Compound; Case; Theory; Remark; Result
hydroxylated (0001) surface of wurtzite ZnO with 5.6 bridging OH groups per nm²; "surface O atom (bonded to H and 2 Zn; accepting an H bond from O; 0.1 Å above the adsorbate-free surface's top heavy atom) beside intact adsorbed SiH2I2, adsorption density 0.92 nm⁻²"; r²SCAN+rVV10; "the slab has an unscreened polarization field; at best metastable, as a reacted form is lower; a bond of the surface opens"; "bond length O-H 0.96 Å; shortest bond length O-Zn 2.10 Å; longest bond length O-Zn 2.12 Å; hydrogen-bond length from H to its acceptor (accepted from O) 1.58 Å"
ZrO2(001) (monoclinic, clean surface); "surface O atom (bonded to H and 2 Zr; 0.2 Å below the adsorbate-free surface's top heavy atom) beside reacted EtSH (split into C2H5S (on Zr) and H (on O)), adsorption density 0.93 nm⁻²"; r²SCAN+rVV10; "the surface is metastable, as it has a lower form; other products may be lower"; "bond length O-H 0.97 Å; shortest bond length O-Zr 2.16 Å; longest bond length O-Zr 2.44 Å"
α-cristobalite SiO2(101) with 4.9 single silanols per nm²; "surface O atom (bonded to H and Si, and to Fe of the adsorbate; donating an H bond to O; 0.3 Å below the adsorbate-free surface's top heavy atom) beside the adsorbed product of the step Fe(CO)5 → Fe(CO)4* + CO, coverage 0.61 per nm²"; r²SCAN+rVV10; the product may have lower forms; "bond length O-H 0.97 Å; bond length O-Si 1.65 Å; bond length O-Fe (to the adsorbate) 2.13 Å; hydrogen-bond length from H to its acceptor (donated to O) 2.26 Å"
(0001)-oriented hexagonal La2O3 with a hydroxylated surface carrying 10.0 OH sites per nm²; "surface O atom (bonded to H and 2 La, and to Si of the adsorbate; donating an H bond to O; 0.2 Å above the adsorbate-free surface's top heavy atom) beside the adsorbed product of the step O-H* + Si2Cl6 → O-Si(SiCl3)Cl2* + HCl (SiCl3 = trichlorosilyl), adsorption density 0.83 nm⁻²"; r²SCAN+rVV10; "one of several forms of this termination; the surface is metastable, as it has a lower form; the product may have lower forms"; "bond length O-H 0.99 Å; shortest bond length O-La 2.70 Å; longest bond length O-La 2.72 Å; bond length O-Si (to the adsorbate) 1.78 Å; hydrogen-bond length from H to its acceptor (donated to O) 1.79 Å"
hydroxylated anatase TiO2(001), with 4.7 terminal OH per nm²; "O atom (in Br2HOTi; bonded to H and Ti, and to Ti of the surface) of the adsorbed product of the step O-TiBr3* + H2O → O-TiBr2(OH)* + HBr (earlier: TiBr4 binds at O-H and loses Br as HBr), coverage 0.78 per nm²"; r²SCAN+rVV10; "the real surface's full reconstruction is left out; the product may have lower forms"; "bond length O-H 0.96 Å; bond length O-Ti 2.03 Å; bond length O-Ti (to the surface) 1.96 Å; height above the adsorbate-free surface's top heavy atom 0.4 Å"